Relaxed structures from a DFT study of N on O's site in amorphous In-Zn oxide (In:Zn = 1:2)

They can include metastable forms and reference structures, such as a clean host or a free molecule. Learned potentials proposed many of the starting structures, and made any amorphous part.

A periodic cell (In24NO83Zn48, net moment 1 μB), relaxed in r2SCAN:
156
Lattice="12.4378 0 0 0 12.4378 0 0 0 12.4378" pbc="T T T"
O 12.252 2.007 0.033
Zn 5.094 7.368 0.123
In 0.022 12.257 0.223
O 2.103 0.532 0.25
In 11.616 8.425 0.334
In 1.849 2.679 0.414
O 10.405 11.939 0.542
Zn 8.735 1.373 0.834
O 4.413 10.678 0.827
O 5.484 0.783 0.893
O 7.587 10.056 0.986
Zn 3.706 0.132 1.207
Zn 10.215 5.623 1.341
O 3.631 3.162 1.444
Zn 5.816 2.814 1.47
Zn 3.336 9.182 1.543
Zn 6.24 11.363 1.493
O 8.486 4.674 1.561
O 10.015 7.636 1.648
O 1.639 5.913 1.705
Zn 11.587 2.536 1.767
Zn 7.053 5.949 1.847
In 3.721 5.349 1.976
O 4.409 7.51 2.057
O 0.177 8.556 2.203
O 10.077 1.539 2.33
O 5.681 4.685 2.297
O 7.473 2.075 2.365
O 11.105 4.326 2.428
O 12.422 11.932 2.366
O 1.034 2.675 2.515
Zn 10.388 11.993 2.514
In 8.501 9.014 2.586
Zn 1.651 7.488 2.868
O 3.03 0.643 3.039
In 9.076 3.33 3.099
O 7.222 7.422 3.088
Zn 0.682 10.262 3.072
O 2.66 10.049 3.169
Zn 1.083 0.764 3.264
In 0.599 4.74 3.291
Zn 11.156 7.886 3.442
O 9.242 10.785 3.418
O 5.872 11.705 3.385
In 3.263 2.653 3.602
Zn 3.936 11.469 3.64
Zn 6.474 1.112 3.72
O 2.758 4.691 3.839
Zn 5.387 7.671 3.756
Zn 6.068 4.401 4.208
O 5.277 2.603 4.27
O 12.191 6.472 4.289
O 9.475 8.093 4.399
O 8.033 4.699 4.479
O 11.788 9.78 4.556
Zn 8.222 6.668 4.728
O 2.35 7.681 4.671
O 5.192 6.021 4.884
O 9.863 2.535 4.986
O 0.683 0.684 5.151
Zn 3.258 6.015 5.224
Zn 8.978 0.842 5.329
O 0.264 3.93 5.255
O 5.316 8.838 5.286
Zn 6.22 11.243 5.317
Zn 11.759 2.127 5.398
Zn 0.607 8.525 5.402
In 9.655 9.989 5.388
O 7.12 0.718 5.602
In 3.364 9.417 5.577
O 4.12 11.486 5.614
Zn 12.234 11.471 5.733
O 2.971 2.276 5.785
O 10.275 12.074 5.945
Zn 2.61 0.314 6.03
O 1.483 10.329 5.961
Zn 8.627 3.821 6.066
O 7.643 10.201 6.05
Zn 4.945 2.46 6.211
In 11.812 5.634 6.238
O 7.679 6.838 6.644
Zn 5.878 5.897 6.685
In 1.678 3.587 6.853
O 6.037 3.983 6.861
O 0.174 7.462 6.925
O 3.013 5.323 7.005
In 6.642 8.685 7.014
O 10.018 4.948 7.062
O 12.098 2.317 7.324
N 10.246 9.601 7.457
Zn 7.113 1.089 7.624
O 2.793 8.616 7.557
O 8.451 2.771 7.664
O 5.075 1.274 7.759
O 12.195 11.6 7.85
O 0.562 5.05 8.007
Zn 1.711 6.766 7.967
O 2.455 12.254 7.987
Zn 8.892 6.263 8.121
O 5.313 10.02 8.134
In 1.555 10.322 8.062
In 10.05 11.714 8.09
Zn 11.522 8.341 8.217
In 10.456 3.168 8.29
O 5.397 6.955 8.333
O 8.072 12.134 8.547
In 0.552 0.95 8.633
Zn 3.949 5.543 8.719
In 4.455 11.894 8.708
O 1.93 2.618 8.781
In 6.754 3.726 8.8
Zn 3.823 2.322 9.05
O 7.658 8.721 9.084
O 10.277 7.13 9.162
In 4.065 8.482 9.193
Zn 7.072 10.596 9.171
O 10.502 1.32 9.435
O 0.444 9.221 9.441
O 4.71 4 9.55
O 6.971 1.898 9.7
Zn 0.893 4.104 9.72
O 7.692 5.402 9.659
O 2.716 6.762 9.711
Zn 9.511 8.917 9.651
O 11.353 4.044 10.005
Zn 6.702 7.168 9.963
O 3.09 10.403 10.143
O 9.977 10.851 10.084
Zn 8.698 1.106 10.207
Zn 11.875 10.726 10.263
O 3.983 0.945 10.396
O 5.837 11.465 10.391
Zn 11.079 5.956 10.517
O 0.586 12.359 10.467
O 5.319 8.371 10.907
Zn 2.495 12.266 10.883
Zn 1.644 9.277 11.089
Zn 10.967 2.514 11.156
In 5.972 1.019 11.311
O 1.806 4.196 11.411
Zn 4.694 4.258 11.466
Zn 4.833 10.211 11.464
O 12.419 6.918 11.58
O 9.734 8.849 11.686
O 9.159 2.644 11.773
In 8.067 4.441 11.835
In 1.979 6.32 11.847
O 7.942 0.223 11.865
O 9.72 5.778 11.887
O 6.24 3.301 12.02
In 8.98 10.841 12.016
O 0.149 10.173 12.077
O 4.004 5.753 12.323
O 6.981 6.558 12.33
Zn 8.676 7.421 12.277
O 2.6 8.306 12.396

A periodic cell (In24NO83Zn48, net moment 1 μB), relaxed in HSE06:
156
Lattice="12.4378 0 0 0 12.4378 0 0 0 12.4378" pbc="T T T"
O 12.25 2.008 0.038
Zn 5.09 7.349 0.111
O 2.106 0.555 0.238
In 0.037 12.264 0.221
In 11.623 8.431 0.338
In 1.833 2.691 0.429
O 10.432 11.935 0.524
Zn 8.714 1.401 0.826
O 4.418 10.689 0.813
O 5.495 0.794 0.864
O 7.614 10.07 0.995
Zn 3.714 0.156 1.194
Zn 10.213 5.622 1.356
Zn 5.819 2.825 1.452
O 3.613 3.163 1.452
Zn 3.353 9.184 1.532
Zn 6.234 11.354 1.492
O 8.486 4.678 1.576
O 10.019 7.639 1.648
O 1.637 5.901 1.722
Zn 11.573 2.536 1.765
Zn 7.043 5.951 1.853
In 3.711 5.345 1.974
O 4.404 7.501 2.054
O 0.174 8.546 2.198
O 10.059 1.539 2.323
O 5.665 4.689 2.293
O 7.465 2.09 2.372
O 11.105 4.321 2.439
O 0 11.933 2.354
O 1.021 2.674 2.519
Zn 10.399 11.994 2.491
In 8.511 9.01 2.582
Zn 1.631 7.47 2.89
O 3.041 0.656 3.033
In 9.071 3.33 3.098
O 7.224 7.435 3.088
Zn 0.683 10.252 3.06
O 2.66 10.043 3.158
Zn 1.093 0.762 3.263
In 0.598 4.725 3.297
O 9.269 10.766 3.401
O 5.863 11.715 3.378
Zn 11.166 7.886 3.455
In 3.27 2.656 3.605
Zn 3.924 11.466 3.639
Zn 6.464 1.121 3.724
O 2.756 4.681 3.834
Zn 5.384 7.663 3.757
Zn 6.071 4.399 4.196
O 5.268 2.608 4.28
O 12.195 6.452 4.291
O 9.474 8.094 4.388
O 8.036 4.693 4.483
O 11.803 9.766 4.556
Zn 8.215 6.673 4.726
O 2.352 7.685 4.685
O 5.193 6.011 4.884
O 9.866 2.532 4.975
O 0.681 0.676 5.147
Zn 3.261 6.007 5.22
Zn 8.993 0.837 5.327
O 0.279 3.929 5.266
O 5.297 8.821 5.299
Zn 6.225 11.254 5.304
Zn 11.771 2.132 5.41
Zn 0.618 8.529 5.427
In 9.652 9.981 5.366
O 7.134 0.718 5.595
In 3.361 9.416 5.593
O 4.107 11.473 5.606
Zn 12.232 11.465 5.735
O 2.965 2.278 5.79
O 10.271 12.053 5.943
Zn 2.608 0.312 6.043
O 7.64 10.188 6.027
O 1.483 10.326 5.979
Zn 8.668 3.822 6.064
Zn 4.937 2.47 6.222
In 11.833 5.624 6.241
O 7.676 6.853 6.644
Zn 5.895 5.892 6.678
In 1.683 3.584 6.862
O 6.021 3.983 6.898
O 0.174 7.444 6.932
O 3.006 5.317 7.003
In 6.635 8.694 7.002
O 10.042 4.955 7.064
O 12.085 2.316 7.336
N 10.257 9.588 7.415
Zn 7.119 1.099 7.621
O 2.791 8.637 7.567
O 8.46 2.795 7.679
O 5.077 1.255 7.756
O 12.185 11.608 7.861
O 0.57 5.035 8.003
Zn 1.714 6.756 7.97
O 2.455 12.245 8.002
Zn 8.897 6.263 8.118
O 5.311 10.026 8.13
In 1.551 10.331 8.069
In 10.043 11.662 8.071
Zn 11.524 8.334 8.221
In 10.459 3.175 8.304
O 5.385 6.961 8.318
O 8.092 12.14 8.53
In 0.528 0.949 8.637
Zn 3.953 5.542 8.712
In 4.453 11.89 8.712
O 1.92 2.602 8.778
In 6.755 3.728 8.815
Zn 3.822 2.313 9.052
O 7.654 8.73 9.07
O 10.272 7.142 9.171
In 4.064 8.479 9.183
Zn 7.071 10.607 9.152
O 0.44 9.237 9.433
O 10.513 1.345 9.457
O 4.704 3.996 9.551
O 6.97 1.9 9.699
Zn 0.89 4.088 9.724
O 7.681 5.406 9.652
O 2.72 6.763 9.708
Zn 9.491 8.897 9.69
Zn 6.689 7.175 9.93
O 11.351 4.055 10.005
O 3.093 10.401 10.149
O 9.968 10.832 10.073
Zn 8.703 1.104 10.192
Zn 11.871 10.734 10.266
O 3.997 0.933 10.387
O 5.841 11.464 10.381
Zn 11.072 5.963 10.533
O 0.581 12.368 10.466
O 5.304 8.362 10.894
Zn 2.49 12.28 10.87
Zn 1.642 9.281 11.09
Zn 10.959 2.52 11.16
In 5.985 1.002 11.294
O 1.781 4.202 11.43
Zn 4.823 10.207 11.444
Zn 4.698 4.263 11.461
O 12.419 6.925 11.595
O 9.736 8.861 11.711
O 9.152 2.668 11.779
O 7.958 0.222 11.853
In 8.067 4.454 11.854
O 9.714 5.777 11.899
In 1.974 6.32 11.854
O 6.253 3.324 12.012
In 8.998 10.852 12.025
O 0.148 10.177 12.077
O 3.988 5.743 12.327
O 6.986 6.564 12.346
Zn 8.688 7.421 12.308
O 2.589 8.296 12.395

A periodic cell (In24NO83Zn48, charge -1), relaxed in r2SCAN:
156
Lattice="12.4378 0 0 0 12.4378 0 0 0 12.4378" pbc="T T T"
Zn 8.806 7.293 0.035
O 0.025 2.02 0.058
Zn 4.383 7.633 0.073
O 2.167 0.24 0.174
In 0.104 12.18 0.179
In 11.639 8.357 0.315
O 10.464 12.006 0.499
O 5.411 0.837 0.864
Zn 8.696 1.391 0.884
O 4.511 10.628 0.932
Zn 10.364 5.366 1.165
Zn 3.688 0.022 1.296
O 7.666 10.278 1.298
O 3.633 3.113 1.403
Zn 5.79 2.869 1.474
O 8.483 4.696 1.496
O 10.242 7.289 1.51
Zn 6.293 11.618 1.484
O 1.563 5.788 1.583
Zn 7.051 6.014 1.751
Zn 11.805 2.474 1.852
In 3.643 5.247 1.908
Zn 1.916 7.718 1.919
O 4.041 7.512 2.079
O 10.123 1.631 2.249
O 0.202 8.564 2.23
O 5.65 4.805 2.323
O 0.022 11.914 2.342
O 7.444 2.136 2.378
Zn 4.023 9.513 2.422
O 11.16 4.256 2.454
Zn 10.477 12.099 2.454
O 1.092 2.667 2.749
O 3.024 0.64 3.06
In 9.091 3.398 3.075
O 7.161 7.472 3.068
Zn 11.059 7.637 3.223
In 7.986 9.461 3.182
Zn 0.652 10.258 3.159
In 0.63 4.795 3.317
Zn 1.065 0.737 3.355
O 5.848 11.948 3.378
O 2.57 10.293 3.477
In 3.187 2.653 3.596
Zn 5.319 7.54 3.743
O 9.299 11.231 3.659
O 2.774 4.726 3.839
Zn 6.442 1.328 3.868
Zn 3.983 11.71 3.969
O 9.51 8.244 4.209
O 4.954 9.353 4.214
Zn 6.062 4.559 4.255
O 5.202 2.783 4.356
O 8.06 4.824 4.447
O 12.071 6.449 4.362
Zn 8.245 6.79 4.716
O 12.028 9.809 4.807
Zn 9.069 0.542 4.939
O 9.679 2.463 4.928
O 2.396 7.615 4.864
O 5.205 6.171 5.068
Zn 0.557 8.11 5.126
O 0.464 0.784 5.162
Zn 6.317 11.261 5.21
O 0.182 3.955 5.274
Zn 3.244 5.943 5.345
O 7.584 9.842 5.318
Zn 11.563 2.17 5.377
In 9.941 10.013 5.375
In 3.253 9.451 5.496
O 7.233 0.624 5.551
O 2.903 2.111 5.768
O 4.425 11.534 5.921
Zn 12.307 11.538 5.913
Zn 8.437 3.778 6.041
O 10.316 12.095 6.104
Zn 2.522 0.29 6.227
O 1.798 10.914 6.159
Zn 4.715 2.938 6.326
In 11.75 5.587 6.345
O 7.784 7.002 6.702
In 1.585 3.447 6.785
O 6.287 4.155 6.767
O 3.363 4.677 6.855
Zn 6.01 6.111 6.851
O 12.428 7.519 6.913
O 9.937 4.869 7.098
O 11.95 2.383 7.326
In 7.586 9.052 7.309
Zn 7.223 1.043 7.507
O 2.814 8.711 7.537
N 9.701 9.554 7.451
O 8.363 2.665 7.63
O 5.148 1.523 7.771
O 0.74 5.151 7.937
Zn 11.233 8.524 8.004
O 5.573 9.823 8.04
O 12.194 11.525 7.999
In 4.829 11.842 8.039
In 9.825 11.639 8.13
Zn 8.837 6.144 8.2
Zn 1.384 7.161 8.229
In 1.677 10.428 8.22
O 7.674 11.733 8.248
In 10.272 3.092 8.318
O 2.778 12.292 8.372
Zn 3.777 5.45 8.613
O 5.367 6.733 8.599
In 0.174 0.999 8.747
O 1.782 2.473 8.707
In 6.654 3.593 8.756
Zn 3.688 2.193 9.053
O 10.238 7.139 9.12
In 4.192 8.439 9.081
O 10.339 1.124 9.267
O 0.388 9.094 9.275
O 4.649 3.926 9.473
O 7.596 8.711 9.54
Zn 0.887 4.062 9.554
O 7.717 5.206 9.631
O 2.655 6.746 9.631
Zn 6.854 10.519 9.593
O 7.062 1.812 9.759
O 11.359 3.965 9.934
Zn 9.505 8.824 9.857
O 9.912 10.804 10.129
O 2.924 10.223 10.205
Zn 11.855 10.68 10.152
Zn 6.631 7.08 10.263
O 5.429 11.637 10.281
Zn 8.778 1.196 10.438
Zn 11.085 5.949 10.383
O 0.569 12.34 10.467
Zn 2.604 12.276 10.578
O 3.707 1.525 10.885
O 5.151 8.479 10.985
Zn 1.535 9.103 11.042
O 1.793 4.082 11.233
In 5.843 1.11 11.284
Zn 4.735 4.291 11.346
O 12.413 6.909 11.431
Zn 11.104 2.841 11.474
Zn 4.522 10.312 11.475
In 1.885 6.109 11.712
O 9.245 2.634 11.8
In 8.05 4.442 11.754
O 9.804 5.624 11.772
O 7.875 0.173 11.923
O 9.703 8.843 11.852
O 6.241 3.322 12.014
O 0.081 10.089 11.976
In 9.012 10.823 12.149
O 7.086 6.495 12.179
O 3.962 5.716 12.264
In 2.223 2.392 12.407
O 2.397 8.089 12.423

A periodic cell (In24NO83Zn48, charge -1), relaxed in HSE06:
156
Lattice="12.4378 0 0 0 12.4378 0 0 0 12.4378" pbc="T T T"
Zn 8.824 7.291 0.036
O 0.025 2.025 0.061
Zn 4.36 7.619 0.06
O 2.163 0.26 0.173
In 0.114 12.182 0.185
In 11.643 8.361 0.307
O 10.489 11.99 0.498
O 5.42 0.837 0.845
Zn 8.677 1.411 0.872
O 4.508 10.629 0.929
Zn 10.35 5.375 1.19
Zn 3.691 0.034 1.292
O 7.691 10.287 1.315
O 3.603 3.11 1.4
Zn 5.789 2.873 1.467
O 8.48 4.691 1.506
O 10.259 7.298 1.506
Zn 6.283 11.603 1.487
O 1.555 5.77 1.587
Zn 7.038 6.008 1.744
Zn 11.803 2.483 1.849
In 3.625 5.236 1.899
Zn 1.903 7.695 1.897
O 4.027 7.513 2.075
O 10.113 1.634 2.233
O 0.202 8.564 2.216
O 5.627 4.81 2.312
O 0.032 11.916 2.343
O 7.439 2.142 2.386
Zn 4.016 9.512 2.426
Zn 10.483 12.108 2.449
O 11.157 4.255 2.465
O 1.071 2.665 2.795
O 3.03 0.653 3.06
In 9.091 3.387 3.075
O 7.166 7.479 3.062
Zn 11.073 7.641 3.225
In 8.014 9.455 3.181
Zn 0.649 10.251 3.158
In 0.624 4.785 3.327
Zn 1.073 0.731 3.365
O 5.832 11.948 3.373
O 2.567 10.298 3.479
In 3.175 2.658 3.6
Zn 5.322 7.547 3.737
O 9.321 11.217 3.662
O 2.768 4.725 3.828
Zn 6.428 1.324 3.867
Zn 3.97 11.715 3.976
Zn 6.061 4.556 4.237
O 9.514 8.244 4.205
O 4.938 9.35 4.223
O 5.189 2.786 4.348
O 8.061 4.81 4.446
O 12.073 6.438 4.37
Zn 8.24 6.786 4.707
O 12.023 9.793 4.808
O 9.694 2.455 4.92
O 2.4 7.622 4.907
Zn 9.074 0.532 4.954
O 5.217 6.17 5.058
Zn 0.556 8.095 5.147
O 0.478 0.766 5.179
Zn 6.307 11.248 5.195
O 0.199 3.959 5.293
Zn 3.259 5.938 5.33
O 7.584 9.833 5.31
Zn 11.586 2.174 5.391
In 9.942 10.007 5.374
O 7.234 0.616 5.54
In 3.248 9.457 5.496
O 2.896 2.119 5.767
O 4.415 11.528 5.921
Zn 12.303 11.521 5.92
Zn 8.461 3.771 6.04
O 10.319 12.077 6.112
Zn 2.485 0.296 6.234
O 1.794 10.895 6.169
Zn 4.717 2.933 6.322
In 11.766 5.575 6.355
O 7.789 7.002 6.7
In 1.603 3.457 6.792
O 6.288 4.143 6.785
Zn 6.02 6.098 6.841
O 3.367 4.681 6.855
O 12.42 7.5 6.927
O 9.957 4.868 7.104
O 11.948 2.384 7.34
In 7.603 9.041 7.298
N 9.698 9.556 7.441
Zn 7.215 1.056 7.494
O 8.369 2.676 7.645
O 2.834 8.733 7.553
O 5.141 1.5 7.767
O 0.751 5.145 7.935
Zn 11.229 8.517 8.009
O 5.589 9.847 8.026
O 12.201 11.53 8.008
In 4.798 11.838 8.029
In 9.838 11.625 8.131
Zn 8.848 6.142 8.201
Zn 1.39 7.166 8.234
In 1.678 10.427 8.222
In 10.275 3.086 8.319
O 7.719 11.782 8.27
O 2.765 12.283 8.363
Zn 3.788 5.455 8.613
O 5.369 6.744 8.585
In 0.164 0.997 8.746
O 1.778 2.462 8.696
In 6.661 3.605 8.765
Zn 3.693 2.199 9.055
O 10.23 7.151 9.136
In 4.215 8.445 9.066
O 10.346 1.13 9.271
O 0.392 9.108 9.272
O 4.658 3.929 9.472
Zn 0.874 4.042 9.547
O 7.585 8.725 9.522
O 7.718 5.207 9.636
O 2.661 6.748 9.63
Zn 6.868 10.557 9.552
O 7.041 1.835 9.773
O 11.35 3.962 9.929
Zn 9.485 8.833 9.869
O 9.919 10.8 10.129
O 2.922 10.245 10.213
Zn 11.862 10.691 10.16
Zn 6.634 7.094 10.261
O 5.428 11.645 10.269
Zn 8.76 1.193 10.421
Zn 11.073 5.95 10.396
O 0.56 12.36 10.472
Zn 2.591 12.285 10.574
O 3.707 1.53 10.883
O 5.135 8.474 10.973
Zn 1.544 9.115 11.041
O 1.781 4.081 11.229
In 5.837 1.104 11.275
Zn 4.738 4.287 11.347
O 12.411 6.904 11.441
Zn 11.094 2.817 11.458
Zn 4.534 10.314 11.464
In 1.878 6.101 11.699
O 9.234 2.637 11.787
In 8.053 4.447 11.761
O 9.801 5.614 11.786
O 7.885 0.159 11.916
O 9.704 8.856 11.862
O 6.25 3.338 12.019
O 0.088 10.09 11.981
O 7.098 6.5 12.178
In 9.03 10.831 12.162
O 3.943 5.704 12.265
In 2.216 2.397 12.392
O 2.384 8.069 12.409

A periodic cell (In24O84Zn48), relaxed in r2SCAN:
156
Lattice="12.4378 0 0 0 12.4378 0 0 0 12.4378" pbc="T T T"
O 0.043 2.018 0.047
Zn 8.807 7.285 0.092
Zn 4.412 7.623 0.063
O 2.177 0.236 0.162
In 0.121 12.182 0.185
In 11.658 8.347 0.333
O 10.479 12.007 0.465
O 5.42 0.835 0.851
Zn 8.693 1.408 0.874
O 4.514 10.626 0.925
Zn 10.385 5.35 1.154
Zn 3.695 0.021 1.289
O 7.652 10.27 1.283
O 3.643 3.102 1.39
Zn 5.804 2.856 1.455
O 8.499 4.691 1.484
O 10.264 7.272 1.521
Zn 6.292 11.619 1.48
O 1.576 5.781 1.57
Zn 7.057 5.994 1.743
Zn 11.819 2.477 1.838
In 3.653 5.234 1.893
Zn 1.94 7.709 1.907
O 4.06 7.502 2.072
O 10.134 1.633 2.224
O 0.225 8.55 2.24
O 5.66 4.786 2.31
O 0.02 11.896 2.344
O 7.453 2.133 2.377
Zn 4.051 9.506 2.419
Zn 10.473 12.105 2.426
O 11.172 4.251 2.454
O 1.097 2.659 2.756
O 3.023 0.63 3.052
In 9.108 3.391 3.07
O 7.175 7.458 3.059
Zn 11.073 7.624 3.231
In 7.965 9.45 3.163
Zn 0.675 10.247 3.157
Zn 1.063 0.732 3.341
In 0.648 4.789 3.308
O 5.859 11.94 3.379
O 2.593 10.272 3.482
In 3.2 2.644 3.584
O 9.278 11.237 3.619
Zn 5.324 7.515 3.731
O 2.79 4.719 3.83
Zn 6.454 1.321 3.868
Zn 3.99 11.711 3.963
Zn 6.079 4.541 4.242
O 9.51 8.238 4.206
O 5.004 9.338 4.205
O 5.213 2.772 4.355
O 8.08 4.809 4.448
O 12.09 6.44 4.359
Zn 8.249 6.774 4.712
O 12.021 9.787 4.807
Zn 9.065 0.53 4.941
O 9.696 2.43 4.921
O 2.423 7.602 4.877
O 5.24 6.155 5.066
Zn 0.583 8.095 5.122
O 0.458 0.754 5.156
Zn 6.326 11.255 5.208
O 0.191 3.946 5.268
Zn 3.278 5.925 5.336
In 9.939 10.009 5.303
Zn 11.587 2.178 5.362
O 7.644 9.862 5.354
In 3.284 9.442 5.491
O 7.233 0.611 5.564
O 2.906 2.096 5.751
O 4.425 11.492 5.91
Zn 12.305 11.507 5.9
Zn 8.437 3.744 6.04
O 10.273 11.993 6.102
Zn 2.459 0.287 6.179
O 1.794 10.89 6.15
Zn 4.735 2.917 6.32
In 11.748 5.579 6.329
O 7.813 7.045 6.704
In 1.609 3.449 6.769
O 6.325 4.141 6.766
O 3.398 4.658 6.85
Zn 6.046 6.099 6.848
O 12.415 7.521 6.904
O 9.941 4.858 7.098
O 11.966 2.351 7.319
In 7.54 9.084 7.308
O 9.754 9.506 7.386
Zn 7.232 0.972 7.536
O 2.802 8.687 7.532
O 8.391 2.612 7.62
O 5.139 1.491 7.762
O 0.754 5.15 7.907
O 5.536 9.828 8.046
O 12.159 11.508 7.978
In 4.752 11.831 8.024
Zn 11.289 8.498 8.085
In 9.876 11.655 8.146
Zn 8.839 6.129 8.188
Zn 1.438 7.112 8.155
In 1.66 10.402 8.207
O 7.743 11.591 8.166
In 10.293 3.071 8.308
O 2.704 12.289 8.363
Zn 3.819 5.433 8.607
O 5.393 6.737 8.589
In 0.235 0.977 8.726
O 1.802 2.487 8.694
In 6.691 3.556 8.748
Zn 3.704 2.204 9.047
O 10.229 7.163 9.114
In 4.179 8.423 9.086
O 10.359 1.105 9.277
O 0.366 9.114 9.289
O 4.694 3.913 9.467
Zn 0.896 4.067 9.536
O 7.619 8.716 9.468
O 7.741 5.184 9.615
O 2.674 6.727 9.608
Zn 6.832 10.52 9.587
O 7.072 1.728 9.701
O 11.367 3.974 9.918
Zn 9.486 8.753 9.961
O 9.921 10.716 10.07
Zn 6.634 7.075 10.244
O 2.927 10.207 10.19
Zn 11.861 10.682 10.195
O 5.421 11.634 10.263
Zn 8.798 1.211 10.443
Zn 11.102 5.95 10.378
O 0.569 12.325 10.459
Zn 2.605 12.262 10.579
O 3.714 1.512 10.867
O 5.179 8.479 10.973
Zn 1.542 9.097 11.05
O 1.794 4.083 11.218
In 5.848 1.099 11.267
Zn 4.773 4.293 11.34
O 12.43 6.929 11.411
Zn 11.129 2.839 11.457
Zn 4.522 10.303 11.472
In 8.073 4.451 11.741
In 1.901 6.105 11.697
O 9.263 2.642 11.783
O 9.82 5.646 11.767
O 7.887 0.174 11.91
O 9.694 8.852 11.909
O 6.275 3.297 11.982
O 0.097 10.081 11.997
O 7.097 6.494 12.161
In 9.008 10.831 12.151
O 3.981 5.708 12.251
In 2.239 2.392 12.384
O 2.424 8.078 12.411
